DFT results

WMo2ReS8 (space group P-6m2), -1.2% biaxial strain in the (0001) plane by PBE+D3(BJ) => volume 17 Å³/atom
Hf3Ta2Se8Te2 (space group P3m1) by DFT (PBE) => density of states within about 0.4 eV of the Fermi level 0.370 states/eV per atom
MnZnHf2O6 (space group R3) by DFT (PBE) (remark: doubtful) => hole mass (harmonic mean over directions) 2.902 m_e
SnGeSi4O12 (space group C2), -1.6% biaxial strain in the (001) plane by RPBE (remark: doubtful) => hole mass (harmonic mean over directions) 3.917 m_e